Calculated properties

Crystal; Space group; experimental value; Method; Result
TbOs2Si2; I4/mmm, tetragonal; ordered moment 8.85 μB (for Tb); DFT (LDA); "N(E) within ~0.4 eV of E_F 1.905 states/eV per atom; largest atomic spin magnetic moment 5.898 μB"
ScZnGaIn; Pmmm, orthorhombic; -; DFT-r2SCAN; enthalpy of formation -0.43 eV per atom